We ran r²SCAN on interstitial O near the interface of amorphous HfO2 on amorphous InGaZn4O7 (2.4 Å into the amorphous HfO2 from interface 1, bonded to 3 Hf + 1 O at charge +2, bonded to 4 Hf at charge -2) (remark: one site in one model; one charge is only metastable; includes a wider rearrangement of the stack; the defect moves or rebonds away from this site; not converged with the cell's size; the same calculation in HSE06 missed its lab check) and found that its (0/-1) charge transition level above the a-InGaZn$_4$O$_7$ VBM is 1.85 eV.

When Sn on Zn's site near the interface of amorphous Al2O3 on amorphous InGaZn4O7 (1.4 Å into the amorphous InGaZn4O7 from interface 2, at a site bonded to 4 O) is calculated with HISS (remark: one site in one model; the glass itself may hold the carrier; includes a wider rearrangement of the stack; not converged with the cell's size; the same calculation in HSE06 missed its lab check), the (+2/0) charge transition level above the a-InGaZn$_4$O$_7$ VBM is 2.83 eV.